We ran PBE0-D3(BJ)//ωB97X-D3(BJ) on the gas-phase dissociation PH2Et → PHEt + H (remark: not checked against measurements) and found that its bond dissociation energy at 0 K is 3.31 eV.

When AlN, layered hexagonal, buckling suppressed by constraint, In dopant on 50% of cation sites (zero external stress, random alloy modelled by one Al₂₄In₂₄N₄₈ SQS) is calculated with HSE06 on r2SCAN+rVV10 geometries (remark: not checked against measurements), the ΔE vs. wurtzite (B4) is 345.1 meV per formula unit.

When HfCl₄/fluorinated w-ZnO(101̄0) (11.9 F nm⁻²) (molecular adsorption, coverage 0.75 nm⁻²) is calculated with r2SCAN+rVV10 (remark: the surface is metastable, as it has a lower form; at best metastable, as a reacted form is lower in r2SCAN+rVV10; a bond of the surface opens), the shortest bond from adsorbate Cl to surface Zn is 2.41 Å, the shortest bond from adsorbate Hf to surface F is 2.09 Å, the shortest bond from adsorbate Hf to surface O is 2.08 Å and the largest change in Hf-Cl bond length on adsorption is 0.373 Å.

When Cl interstitial in amorphous In-Ga-Zn-O (In:Ga:Zn = 1:1:4) (at a site where it is a chloride anion at net charge -1, Cl bound to Zn neighbors at 2.31 and 2.71 Å, electron chemical potential at the CBM, μ_Cl = ½μ(Cl₂)) is calculated with HSE06 (remark: a learned potential made the glass; not checked against measurements; one site in one model), the formation energy in charge state -1 is -1.34 eV.

When a Zn atom (bonded to 4 O at 1.91 to 2.01 Å) (the higher in coupling of 2 such) in non-crystalline InGaZnO₄ formed by cooling at 3 kelvin per picosecond (melt-quench model no. 8, without defects) is calculated with LAK on r2SCAN geometries (remark: such values missed their lab check; a learned potential made the glass), the ⁶⁷Zn NQCC (C_Q) is 17.2 MHz.

When a Ge–F defect pair (Ge_{Zr}–F_{O}) in m-ZrO₂ (defect charge +1, O site with CN = 3, host d(O–Zr) = 2.05–2.16 Å) is calculated with r2SCAN, the q_Bader(Zr) for one atom 3.2 Å from the defect center is 2.68 e, the q_Bader(O) for one atom 3.3 Å from the defect center is -1.36 e, the q_Bader(O) for one atom 3.4 Å from the defect center is -1.30 e, the q_Bader(O) for one atom 3.6 Å from the defect center is -1.35 e, the q_Bader(O) for one atom 3.7 Å from the defect center is -1.30 e and the average partial charge from Bader analysis of 2 oxygen atoms 3.8 Å away from the defect center is -1.33 e.

When the reaction Si-OH + H2O → Si-OH + H2O of one molecule with one Si-OH bond in a-SiO₂ (1 OH per 6 Si, Si₃₆O₇₅H₆ supercell) (at one 1.62 Å bond picked for a low product, with the attacked Si bonded to 4 O, and the leaving O to 1 H and 1 Si at an angle of 116° to the bond, with the molecule beside it, before it reacts) is calculated with r2SCAN+rVV10 (remark: the glass is a bond-switching model), the partial charge of the attacked silicon from Bader analysis is 3.27 e, the partial charge (Bader) on the leaving O is -1.42 e, the Bader charge on the O atom of the molecule is -1.35 e and the atoms-in-molecules (AIM) net charge of the transferred hydrogen is 0.67 e.

We ran HISS on interstitial H near the SiO₂/Si(110) interface (0.2 Å into the Si from interface 1, bonded to 1 Si at charge +1, bonded to 1 Si at charge -1, Fermi level at the VBM of Si, against H2 molecules) (remark: one site in one model; not checked against measurements) and found that its defect formation energy in charge state +1 is 0.02 eV and its defect formation energy in charge state 0 is 1.64 eV.

We ran HISS on vacant O site in amorphous In–Zn oxide (In:Zn = 1:3) (Δμ = 0 relative to ½O₂, E_F = CBM, sample 4 with 153 atoms) (remark: a learned potential made the glass; not checked against measurements) and found that its formation energy of the most favorable site in the +2 charge state is 3.28 eV and its formation energy of the most favorable site in the 0 charge state is 3.03 eV.

When an O atom (bonded to 3 In; 2.81 Å from the defect) at an O vacancy holding one H (charge +1; as H on metal; the missing O was bonded to 3 In and 1 Zn; nearest metals Zn at 1.8 Å, In at 2.2 Å, In at 2.3 Å, In at 2.5 Å and In at 3.6 Å) in amorphous In-Ga-Zn oxide (In:Ga:Zn = 5:1:3) is calculated with LAK on r2SCAN geometries (remark: such values missed their lab check; a learned potential made the glass), the electric quadrupole coupling constant C_Q of the O-17 nucleus is 4.46 MHz.

When the gas-phase dissociation InMe2(NH2) → InMe2 + NH2 is calculated with ωB97M-V//ωB97X-D3(BJ) (remark: not checked against measurements), the bond dissociation energy at 0 K is 3.30 eV.

When a substitutional vanadium impurity at the Si site in 4H-SiC (1×10²⁰ defects per cm³ on Si k sites of the 4H polytype, -1 charge state, 2 unpaired electrons each, excluding scattering by free carriers) is calculated with HSE06 (partly with r2SCAN force constants) + T-matrix and Boltzmann transport (remark: the same calculation in r2SCAN missed its lab check on dopants that give free carriers; the defect's scattering is probably a little low; leaves out scattering by the defect's spin or reorientation; from a small supercell, whose images affect the defect strongly), the average phonon-defect scattering rate at 2 THz is 0.22 ns⁻¹, the average phonon-defect scattering rate at 3 THz is 1.5 ns⁻¹, the average phonon-defect scattering rate at 4 THz is 9.3 ns⁻¹, the average phonon-defect scattering rate at 6 THz is 240 ns⁻¹, the average phonon-defect scattering rate at 8 THz is 92 ns⁻¹ and the average phonon-defect scattering rate at 12 THz is 66 ns⁻¹.